{"formula": "the reaction Ir(acac)3(g) + 9/2 O2(g) → Ir(s) + 15 CO(g) + 21/2 H2(g)", "case": "acac: acetylacetonate", "xc": "r2SCAN+rVV10//rev-vdW-DF2", "remark": "this method missed its lab check, putting depositions too far uphill", "electronic energy of reaction [eV]": 4.38, "reaction Gibbs energy at 200 °C with all gaseous species at partial pressures of 1 bar [eV]": -12.38, "reaction Gibbs energy at 300 °C with all gaseous species at partial pressures of 1 bar [eV]": -15.26, "reaction Gibbs energy at 400 °C with all gaseous species at partial pressures of 1 bar [eV]": -18.15}
{"formula": "Ti(C10H14N2O8)(H2O)2²⁺ (aq)", "case": "dodecahedral, singlet, ligand bound by 2 amine N and 4 carboxyl O, protonated at carboxyl O ×2; ligand, in any protonation state: ethylenediaminetetraacetate", "xc": "ωB97M-V/SMD//B3LYP-D4 with no outer waters", "intrinsic atomic orbital (IAO) charge of the Ti atom [e]": 1.49, "intrinsic atomic orbital charge on the ethylenediaminetetraacetate ligand [e]": 0.11, "average H2O ligand charge (IAO) [e]": 0.20, "highest IAO charge on any H atom [e]": 0.457}
{"formula": "intermediate in the gas-phase protonolysis reaction GeCl(NH2)3 + NH3 → Ge(NH2)4 + HCl", "case": "spin singlet, having only the reactant's H-N and the product's Ge-N among the reacting bonds", "xc": "ωB97X-D3(BJ)", "entropy change from the isolated reactants at 298 K and 1 bar [J/(mol K)]": -157.5, "q_Hirshfeld (first reactant fragment) [e]": -0.29}
{"formula": "orthorhombic IrSi", "sg": "Pnma", "case": "Mg in solid solution, chemical-potential range limited by precipitation of the pure elements or by vacancies forming spontaneously, without other compounds as competing phases", "xc": "optB86b-vdW on r2SCAN geometries", "remark": "not checked against measurements", "equilibrium activation energy for diffusion by the interstitial mechanism, relative to its most stable site (Ir-rich limit) [eV]": 2.49, "equilibrium activation energy for diffusion by the interstitial mechanism, relative to its most stable site (Si-rich limit) [eV]": 3.39}